Calculated properties

formula, space group, case, method, remark, result
K2BaNiV2O8, "P-3m1, no. 164", -, r2SCAN+rVV10, the magnetic order is undecided, largest atom-resolved magnetic moment 1.67 Bohr magnetons; μ0M 0.12 T; ferromagnetic stabilization energy relative to the lowest competing magnetic order 2 meV per magnetic atom
chalcopyrite CdSiAs2, -, -, HSEsol, -, total (electronic + ionic) dielectric constant 13
Ba15SrBi8Al8O48, "F-43m, no. 216", "wavelength: 580, thickness: 500, diameter: 5, bias: 0, gap: HSE06, bands: semilocal, electron mobility: 260", "HSE06, with r2SCAN's spin-orbit correction", with an input set by hand, calculated bandgap of the photodiode absorber 1.27 eV
(110) GaAl4Sb5 surface, "Imm2, no. 44", -, r2SCAN+rVV10, -, surface energy γ 0.9 J m-2
MgAu2O4, "I4_1/a, no. 88", -, "Meep, on r2SCAN with the gap of HSE06", -, extinction ratio of the wire-grid polariser at a wavelength of 193 nm 30.9 dB; pass-axis transmittance of the wire grid at 193 nm 28 %
YBi2Se4, "R-3m, no. 166", -, r2SCAN+D4, -, ΔEf -0.9 eV/atom
(001) Cd2Se3S surface, "P2_1, no. 4", -, r²SCAN, -, surface energy γ 0.3 J m-2
WTeSe, "P6_3mc, no. 186", -, "G₀W₀@r2SCAN, with spin-orbit coupling where it matters, averaged at 300 K, over all directions", -, ⟨me*⟩ (G₀W₀) 0.53 m_0